{"compound": "In2Al2NP3", "space_group": "C2", "method": "PET-OMAD-S (machine-learned potential)", "formation energy per atom [eV/atom]": -0.41}
{"compound": "Mo2 Ta1 W3", "space_group": "P4/mmm", "method": "DFT-HSE06", "remark": "without LO-TO splitting", "highest optical phonon frequency at Γ [cm-1]": 285}
{"compound": "Hf1 Ru2 Sb2 Zr1", "space_group": "P4̄m2", "system": "+2.4% uniaxial strain along [110]", "method": "DFT-PBEsol", "mean atomic volume [Å³ per atom]": 20.6}
{"compound": "Ge1 La1 Mo1 O8 Y1", "space_group": "I4̄", "method": "r2SCAN+D3(BJ)", "remark": "doubtful", "conduction-band effective mass [mₑ]": 2.77}
{"compound": "Ag1 Er1 S2", "space_group": "R3̄m", "system": "on the lattice of KErS2", "method": "PBEsol+SOC", "net spin moment [Bohr magnetons per atom]": 0.70}
{"compound": "beta-PbO2", "space_group": "P42/mnm", "system": "+0.5% biaxial strain in the (110) plane", "method": "DFT-HSE06", "calculated minimum direct band gap [eV]": 0.399, "energy relative to the unstrained structure [meV atom⁻¹]": 0.894, "average in-plane stress (tensile positive) [GPa]": 2.042}
{"compound": "Ga3AlSb4", "space_group": "Amm2", "system": "+1.2% uniaxial strain along [001]", "method": "DFT (LDA)", "mean atomic volume [Å³ per atom]": 28.1}
{"compound": "Ge1 Na1 P1", "space_group": "P3m1", "method": "DFT-PBEsol", "εs": 16.3}
{"compound": "Cd1 Mg2 O8 Pt2 Zn1", "space_group": "Imm2", "method": "DFT-HSE06", "remark": "without LO-TO splitting", "highest optical phonon frequency at Γ [cm-1]": 699}
{"compound": "Ba2 Li1 N1 S1", "space_group": "P4/mmm", "method": "DFT-HSE06", "remark": "doubtful: it includes the strain energy of another functional's geometry", "formation energy per atom [eV/atom]": -1.09}
{"compound": "Ti4Pt3NiGe4", "space_group": "R3m", "method": "DFT-r2SCAN", "conduction-band effective mass [mₑ]": 2.23}
{"compound": "β-cristobalite silica", "space_group": "I4̄2d", "system": "+3% uniaxial strain along [100]", "method": "Tersoff (force field)", "energy relative to the unstrained structure [meV atom⁻¹]": 3.426, "uniaxial stress σ (positive in tension) [GPa]": 2.372}